First-principles data

HSE06 on r²SCAN geometries gives an O atom (bonded to 2 In, 1 Ga and 1 Zn; 3.28 Å from the defect) at an O vacancy holding one H (charge -1; as H on metal; the missing O was bonded to 1 In and 3 Zn; nearest metals Zn at 1.7 Å, In at 2.0 Å, Zn at 2.3 Å, Zn at 3.1 Å and Zn at 3.2 Å) in a-InGaZnO$_4$ (low density, 4.75 g/cc) (remark: such values missed their lab check; a learned potential made the glass; it may ionize in a larger cell; metals trap two of the electrons, and in HSE06 such forms are almost never as stable as charge +1) a C_Q(¹⁷O) of -3.17 MHz.